Simulation summary

## wurtzite GaN (P63mc), Li_Ga center, neutral defect with 2 unpaired electrons, concentration 1 × 10²⁰ cm⁻³, directionally averaged
HSE06 (partly with r2SCAN force constants) + T-matrix and Boltzmann transport results
remark: the same calculation in r2SCAN missed its lab check; leaves out scattering by the defect's spin or reorientation; the change in the bonds probably reaches beyond the atoms calculated; from a small supercell, whose images affect the defect strongly; rough, as its distortion may be an artifact of one k-point
kL (T = 200 K): 125 W m-1 K-1
kL (T = 400 K): 73.0 W m-1 K-1
kL (T = 600 K): 54.2 W m-1 K-1